Calculated properties

We ran ωB97X-D3(BJ) on the transition state of the gas-phase ligand exchange SiH2I2 + SiH2Cl2 → SiH2ClI + SiH2ClI (singlet path) and found that its d(Si–I) of the forming bond is 2.53 Å and its Mayer bond order of the forming Si-I bond is 0.84.

We ran DFT-PBEsol on polar orthorhombic (Pca21) ZrO2 with Gd on 6.25% of the cation sites and compensating vacancies on 1.56% of the O sites (film constrained in plane to the (001) net of the polar phase, biaxially strained by +2%, own lowest-energy orientation, alloy modeled by one Zr30Gd2O63 SQS) (remark: not checked against measurements) and found that its energy relative to the polar orthorhombic Pca2_1 film is -13.2 meV per formula unit.

We ran DFT-HSE06 on H_ad–Co_W complex, free-standing 2H-phase WS2 single layer (remark: a hybrid suits the metal reservoir poorly; not checked against measurements) and found that its formation energy when neutral (from hcp Co, H2 gas and bcc W) is 3.96 eV.

When the MoCl4(NCO) + Cl⁻ channel of DEA to gaseous MoCl5(NCO) is calculated with r²SCAN-D4//ωB97X-D3(BJ) (remark: not checked against measurements), the 0 K thermochemical threshold energy is -1.77 eV.

We ran ωB97M-V//ωB97X-D3(BJ) on gaseous GaMe2(NMe2) (name: (dimethylamido)dimethylgallium) and found that its energy of the relaxed cation relative to the cation at the neutral geometry is -0.44 eV.

When a silicon vacancy defect (Vac_Si) in iridium monosilicide (No. 62) is calculated with r²SCAN + transition-state theory with r²SCAN vibrations (remark: this method missed its lab check on diffusion in compounds; the perfect crystal would probably distort at 0 K; the crystal distorts easily, so it may depend on the cell), the lg D of the migrating defect in the [010] direction (b axis), D in cm² s⁻¹, 300 °C is -12.9.

We ran r²SCAN with half a core hole on the mean spectrum of 8 random O atoms in amorphous In-Zn oxide (In:Zn = 1:1) (defect-free, quenched sample 2, 1 eV broadening, energy scale calibrated to ZnO's measured peak) (remark: not checked against measurements; a learned potential made the glass) and found that its maximum cross-section σ_max of the 1st of 2 O K-edge absorption peaks is 0.93 Mb and its O K-edge XAS peak cross-section (peak 2 of 2) is 0.95 Mb.

We ran r²SCAN with half a core hole on an O atom (neighbours In at 2.08 Å (which has 6 O), In at 2.15 Å (5 O), In at 2.16 Å (5 O), In at 2.26 Å (6 O)) in amorphous In2O3 (a-In2O3) (defect-free, melt-quenched sample 1, broadened by 1 eV, energy scale aligned to the experimental peak of ZnO) (remark: not checked against measurements; a learned potential made the glass) and found that its maximum cross-section σ_max of the 1st of 2 O K-edge absorption peaks is 1.03 Mb and its O K-edge XAS peak cross-section (peak 2 of 2) is 1.18 Mb.

We ran r²SCAN-D4//ωB97X-D3(BJ) on the splitting of a free Co(O)H molecule into neutral CoO and H fragments (remark: not checked against measurements) and found that its bond cleavage energy at 0 K is 2.54 eV.

When MoO2Cl2 adsorbed on a full inhibitor layer of (dimethylamino)trimethylsilane (bound by SiMe3(NMe2) + H* → SiC3H9* + C2H7N; 2.7 per nm²), less one molecule per cell, on amorphous MoO3 with 4.1 OH per nm² (a model of molybdenum's native oxide) (1.46 nm² cell, gas at 10 Pa) is calculated with transition-state theory on rev-vdW-DF2//r²SCAN+rVV10 (remark: not checked against measurements; one patch of a glass that a learned potential made; with estimated vibrations), the base-10 logarithm of the equilibrium fractional coverage of the intact adsorbate at 400 °C, without reactions is -8.6.

We ran r²SCAN+rVV10 on a vacuum-separated HfO2 (011) slab containing 8 cation planes and constructed from the non-centrosymmetric orthorhombic structure (space group Pca2_1) (polar along c, each face carrying 4 H2O per 37 Å² cell, with 1 H⁺ fewer on the positive face and 1 more on the negative face) (remark: not checked against measurements) and found that its mean Bader charge of H2O bound to no cations (at the polarization's positive face) is 0.00 e, its average cation–H2O bond length for 1-fold coordinated H2O on the positive polar surface is 2.15 Å and its mean q_Bader of H2O bound to 1 cation (P+ surface) is 0.01 e.

When MgAg2In (Fm-3m) is calculated with DFT-r2SCAN (remark: not checked against measurements; the lattice has imaginary phonons at 295 K in one or more functionals), the areal ballistic conductance for transport normal to the (001) plane is 0.617 ×10¹⁵ S/m², the areal ballistic conductance for transport normal to the (110) plane is 0.608 ×10¹⁵ S/m², the areal ballistic conductance for transport normal to the (111) plane is 0.633 ×10¹⁵ S/m² and the mean ballistic G/A, averaged over all planes is 0.618 ×10¹⁵ S/m².

We ran RPBE on F at the asymmetric 52.2° grain boundary (3 -4 0)/(2 -11 10) (Σ75) in fcc Cu (lowest arrangement found, 4.17 solute atoms per nm²) (remark: not checked against measurements; the solute changed the boundary's structure) and found that its segregation energy from its most stable site in bulk Cu, mean per solute atom (negative if bound) is -1.26 eV.

When erbium substituting for hafnium (Er_Hf) in HZO (No. 65) is calculated with DD-RSH-CAM (remark: a lower state may be missing; the carriers may be the host's own; a charge may not be stable; a further charge may be stable; this method missed its lab check), the most positive thermodynamically stable charge state is 1 e.

When the SiFCl + Cl⁻ channel of DEA to gaseous SiFCl2 is calculated with PBE0-D3(BJ)//ωB97X-D3(BJ) (remark: not checked against measurements), the 0 K thermochemical threshold energy is -0.61 eV.

We ran DFT-r2SCAN on Sb-doped Ge (Fd-3m, 3.12 at.% substitutional Sb, 1.4×10²¹ cm⁻³) (neutral dopants in a periodic supercell, undoped r2SCAN lattice parameters, without SOC, CBM taken at L) (remark: the same calculation in HSE06 missed its lab check; the band edge that is followed isn't the host's outermost in this method) and found that its calculated band gap change of the undoped host at the same electron concentration in a jellium background is -0.012 eV.